DFT results

N occupying the oxygen site in a-Ga2O3, O site, d(Ga–O) = 1.86, 1.86, 1.91 Å in the defect-free cell, EF = E_CBM, chemical potentials from ½N2 and ½O2 by DFT-r2SCAN (remark: a learned potential made the glass; not checked against measurements, and a related check on crystals missed; one site in one model) → E_form, charge state -1 3.43 eV